Simulation summary

With r2SCAN ΔSCF, we obtain for a Ga atom (neighbours O at 1.79, 1.89 and 1.96 Å; H at 1.61 Å; nearest metal Zn at 2.68 Å; 1.61 Å from the defect) at interstitial H (charge -1; as H on metal; nearest metals Ga at 1.6 Å, Zn at 1.7 Å, In at 2.9 Å, Zn at 3.0 Å and Zn at 3.5 Å) in amorphous form of InGaZnO$_{4}$ (remark: not checked against measurements; a learned potential made the glass; usually not the lowest form at this charge; includes a lasting rearrangement of the glass; without the cell's charged background, about 0.2 eV higher per unit of positive charge) a ΔBE(Ga 2p) relative to the Ga mean in the defect-free film of 0.47 eV.